Calculated properties

amorphous In-Ga-Zn oxide (In:Ga:Zn = 2:2:1), O atom (bonded to 1 In, 2 Ga and 1 Zn; 2.84 Å from the defect) at interstitial H (charge +1; as a hydroxyl; nearest metals Zn at 2.4 Å, In at 2.4 Å, Zn at 2.6 Å, Ga at 2.7 Å and Zn at 2.9 Å) by LAK on r2SCAN geometries (remark: such values missed their lab check; a learned potential made the glass) → quadrupole coupling C_Q of ¹⁷O 2.57 MHz
amorphous InGaZnO4 of low density (5.53 g/cm³), O atom (bonded to 1 In and 2 Ga at 1.85 to 2.12 Å), defect-free, quenched sample 7 by LAK on r2SCAN geometries (remark: such values missed their lab check; a learned potential made the glass) → quadrupole coupling C_Q of ¹⁷O 5.31 MHz
amorphous indium gallium oxide with an atomic In:Ga ratio of 1:1, O atom (bonded to 3 In and 1 Ga at 1.85 to 2.40 Å), defect-free, quenched sample 4 by r2SCAN with semicore states (remark: such values missed their lab check; a learned potential made the glass) → quadrupole coupling C_Q of ¹⁷O 2.96 MHz
amorphous indium zinc oxide with an atomic In:Zn ratio of 1:2, O atom (bonded to 3 In and 2 Zn at 2.05 to 2.33 Å), defect-free, quenched sample 1 by LAK on r2SCAN geometries (remark: such values missed their lab check; a learned potential made the glass) → quadrupole coupling C_Q of ¹⁷O -2.35 MHz